{"formula": "R-3c Fe2O3(10-11) on P42/mnm SnO2(100)", "xc": "r²SCAN+rVV10", "ideal work of separation [J/m^2]": 1.28, "shortest interatomic distance across the interface [Å]": 1.94, "interfacial dipole [eV]": -0.123}
{"formula": "GaP(110) [F-43m] on RbYS2(10-11) [R-3m]", "xc": "r²SCAN+rVV10 with HSE06 band edges", "valence band offset E_v(film) − E_v(substrate) [eV]": -0.0268, "conduction band offset E_c(film) − E_c(substrate) [eV]": -1.04}
{"formula": "TlSe(100) [I4/mcm] on Ge(111) [Fd-3m]", "xc": "r²SCAN+rVV10 with HSE06 band edges", "valence band offset E_v(film) − E_v(substrate) [eV]": -0.437, "conduction band offset E_c(film) − E_c(substrate) [eV]": -0.585}
{"formula": "film of ZrSe2(0001) [P-3m1] on Mg2Si(111) [Fm-3m]", "xc": "r²SCAN+rVV10", "ideal work of separation [J/m^2]": 0.635, "shortest interatomic distance across the interface [Å]": 2.75, "interfacial dipole [eV]": 1.89}
{"formula": "a-SiO2/(Mg,Cs)O_x/a-HfO2 (Mg:Cs = 75:25 in the interlayer)", "xc": "r²SCAN", "remark": "a learned potential made the glass", "shift in threshold voltage [V]": -0.774, "thickness added by the inserted layer [Å]": 2.12, "(E − E_crystalline oxide) per cation [eV]": -0.404}
{"formula": "In0.125Ga0.875As–Al0.75Ga0.25As heterointerface on a (001) In0.125Al0.875As substrate", "xc": "HSE06+SOC", "conduction band offset E_c(second layer) − E_c(first layer) [eV]": 0.456, "valence band offset E_v(first layer) − E_v(second layer) [eV]": 0.409, "computed band gap E_g of the first layer [eV]": 1.02, "computed band gap E_g of the second layer [eV]": 1.89}
{"formula": "Fm-3m Ir(100) on Pbca PdS2(001)", "xc": "r²SCAN+rVV10 with HSE06 band edges", "remark": "this method failed a lab check: a barrier's change between two metals on one substrate", "n-type barrier height [eV]": 0.312, "p-type barrier height [eV]": 0.593}
{"formula": "Mg2Ge(111) [Fm-3m] covered by Co(111) [Fm-3m]", "xc": "r²SCAN+rVV10 with HSE06 band edges", "remark": "this method failed a lab check: a barrier's change between two metals on one substrate", "n-type barrier height [eV]": -0.00978, "p-type barrier height [eV]": 0.431}
{"formula": "AsS2(100) [P21] covered by ScGe(001) [Cmcm]", "xc": "r²SCAN+rVV10 with HSE06 band edges", "remark": "this method failed a lab check: a barrier's change between two metals on one substrate", "n-type barrier height [eV]": 0.929, "p-type barrier height [eV]": 1.12}
{"formula": "Ni(001) on a ZnTiO3(10−14) (ilmenite structure) substrate", "xc": "r²SCAN+rVV10 with HSE06 band edges", "n-type barrier height [eV]": 1.60}
{"formula": "Fm-3m Al(111) on Fm-3m Pd(111)", "xc": "r²SCAN+rVV10", "ideal work of separation [J/m^2]": 5.15, "shortest interatomic distance across the interface [Å]": 2.51, "contact potential difference [eV]": -1.28}
{"formula": "ZnSiAs2(101) [I-42d] on GdInO3(11-20) [P63cm]", "xc": "r²SCAN+rVV10 with HSE06 band edges", "remark": "4f levels left out", "valence band offset E_v(film) − E_v(substrate) [eV]": 1.86, "conduction band offset E_c(film) − E_c(substrate) [eV]": 0.0172}
{"formula": "P21/m MoTe2(001) on P-1 HfZrO4(110) [baddeleyite (110)]", "xc": "r²SCAN+rVV10 with HSE06 band edges", "remark": "this method failed a lab check: a barrier's change between two metals on one substrate", "n-type barrier height [eV]": 3.29, "p-type barrier height [eV]": 2.08}
{"formula": "W3Zr on Al2O3", "xc": "r²SCAN with HSE06 band edges", "remark": "a learned potential made the glass; doubtful", "p-type barrier height [eV]": 4.49}
{"formula": "Fm-3m Cu(100) on P42/nmc HfO2(001)", "xc": "r²SCAN+rVV10 with HSE06 band edges", "remark": "this method failed a lab check: a barrier's change between two metals on one substrate", "n-type barrier height [eV]": 1.55, "p-type barrier height [eV]": 4.76}
{"formula": "P6/mmm ThNi2(10-10) on Cmcm ZrSi2(021)", "xc": "r²SCAN+rVV10", "ideal work of separation [J/m^2]": 4.61, "shortest interatomic distance across the interface [Å]": 2.17, "contact potential difference [eV]": -0.190}